r2SCAN+rVV10 predicts that Nb2PdTe6 (20-1) in C2/m has an electron work function of 4.84 eV.
r2SCAN gives NbW3 (112) in Immm an electron work function of 4.67 eV.
r2SCAN predicts that YTcRu (010) in Cmcm has an electron work function of 3.01 eV.
r2SCAN gives RuAsP (110) in Pmn2_1 an electron work function of 4.90 eV.
r2SCAN predicts that ScSbTe (111) in P4/nmm has an electron work function of 4.42 eV.
r2SCAN+rVV10 predicts that TlGeO3 (221) in Pm-3m has an electron work function of 5.28 eV.
r2SCAN gives the (11-23) surface of Mn2SbTe in P-6m2 an electron work function of 4.49 eV.
r2SCAN gives the (20-1) surface of NaRuO2 in C2/m an electron work function of 3.90 eV.